First-principles data

r2SCAN+rVV10 gives Pb0.48Ge0.17Te0.35O1.52 glass (remark: a learned potential made the glass) a density of 6.703 g/cm³, a Young's modulus of 32.5 GPa, a mean coordination of the cations of 4.53, a mean bond length of 2.204 Å and a formation energy of -1.34 eV/atom.

r2SCAN meta-GGA gives Ta0.62Si0.38 glass (remark: a learned potential made the glass) a density of 12.46 g/cm³, a mean coordination of 12.0, a mean bond length of 2.866 Å and a formation energy of -0.290 eV/atom.

r2SCAN+rVV10 gives amorphous In35Sn29Zn21Ge15 oxide (remark: a learned potential made the glass) a density of 6.316 g/cm³, a Young's modulus of 109 GPa, a mean coordination of the cations of 5.39, a mean bond length of 2.061 Å and a formation energy of -1.74 eV/atom.

r2SCAN+rVV10 gives Ti0.91Ta0.09O2.045 glass (remark: a learned potential made the glass) a density of 4.426 g/cm³, a Young's modulus of 113 GPa, a mean coordination of the cations of 5.66, a mean bond length of 1.945 Å and a formation energy of -3.26 eV/atom.

r2SCAN+rVV10 gives amorphous Sb30Si18Ge10Te42 (remark: a learned potential made the glass) a density of 5.269 g/cm³, a Young's modulus of 27.5 GPa, a mean coordination of 2.94, a mean bond length of 2.695 Å and a formation energy of 0.0667 eV/atom.

r2SCAN+rVV10 gives silicon-nitrogen-hydrogen glass (50 at.% Si, 10 at.% N and 40 at.% H, mass density 1.798 g cm⁻³) (remark: a learned potential made the glass) a Young's modulus of 47.5 GPa, a mean bond length of 2.196 Å, a formation energy of -0.0371 eV/atom and a pressure of 0.35 GPa.

r2SCAN meta-GGA gives amorphous In53Zn36W11 oxide (remark: a learned potential made the glass) a static dielectric constant of 16.6.

r2SCAN with HSE06's shift predicts that As0.05Te0.45S0.5 glass (remark: a learned potential made the glass) has a refractive index at 1550 nm of 3.966.

r2SCAN meta-GGA predicts that Y0.56Si0.44O1.72 glass (remark: a learned potential made the glass) has a static dielectric constant of 12.8.

r2SCAN with HSE06's shift predicts that Zr0.33Si0.31Ti0.19Hf0.17O2 glass (remark: a learned potential made the glass) has a calculated Tauc gap of 4.57 eV and a refractive index at 633 nm of 1.994.

r2SCAN meta-GGA gives Hf0.75Sr0.25O1.75 glass (remark: a learned potential made the glass) a static dielectric constant of 16.3.

r2SCAN+rVV10 predicts that Al0.6Si0.27Ca0.13O1.57 glass (remark: a learned potential made the glass) has a density of 2.813 g/cm³, a Young's modulus of 100 GPa, a mean coordination of the cations of 4.61, a mean bond length of 1.876 Å and a formation energy of -3.17 eV/atom.